According to HSE06, Sr7Y2O10 (strontium yttrium oxide) [R-3m] has a computed min. direct gap of 5.02 eV.

According to HSE06, ScTi(BO3)2 [P-1] has a computed min. direct gap of 2.96 eV, a crystal density of 3.60 g/cm3 and an energy above the convex hull of competing phases of -9 meV atom⁻¹.

At the HSE06 level, TiWMo2O8 (titanium tungsten molybdenum oxide) [Cmc2_1] shows a computed min. direct gap of 2.02 eV, a computed band gap with SOC of 1.92 eV, a crystal density of 6.73 g/cm3 and an energy above the convex hull of competing phases of 74 meV atom⁻¹.

At the HSE06 level, Tl2MgNiAl4F18 [P-1] shows a computed min. direct gap of 5.41 eV.

At the HSE06+D3 level, PdAl2Te4 (palladium aluminum telluride) [I4/m] shows a computed min. direct gap of 1.73 eV, a computed band gap with SOC of 1.31 eV, a crystal density of 5.92 g/cm3 and an energy above the convex hull of competing phases of 57 meV atom⁻¹.

According to r²SCAN+rVV10, HgIn2O2IBr2 [P-1] has a computed min. direct gap of 2.28 eV.

At the r²SCANh level, ScNb3O6 (scandium niobium oxide) [R-3c] shows a computed min. direct gap of 1.91 eV, a computed band gap with SOC of 1.86 eV, a crystal density of 5.90 g/cm3 and an energy above the convex hull of competing phases of -43 meV atom⁻¹.

At the HSE06 level, alpha-NF3 shows a computed min. direct gap of 9.22 eV.